Q: What does r²SCAN + Landauer transport give for the hcp Ru(0001) / about 10 Å of melt-quenched Ta3SiN2 / hcp Ru(0001) junction (arithmetic mean of 3 small samples, bottom-up order, close-packed directions of the two crystals parallel) (remark: this method missed its lab check on sharp joins of pure metals; a learned potential made the glass)?
A: The resistance-area product is 3.57 fΩ m².

Task: estimate the DD-r²SCAN result for Pt_Ga in alpha-GaN (spin state with total moment 1 μB for defect charge +2 and 2 μB for defect charge +1) (remark: such values missed their lab check).
Answer: vertical luminescence energy for conduction-band electron capture, initial defect charge +2 2.56 eV, vertical defect-to-conduction-band transition energy, initial charge +1 3.63 eV, vertical emission energy for recombination of a valence band hole with the defect in charge state +1 0.06 eV and Franck-Condon photoionization energy for hole release from charge +2 1.13 eV